Computed values

Crystal; Method; Theoretical band gap E_g [eV]; observed
AEL-type aluminium phosphate; hybrid DFT (HSE06); 7.41; AlPO4 (phase not stated): optical gap = 8.1 eV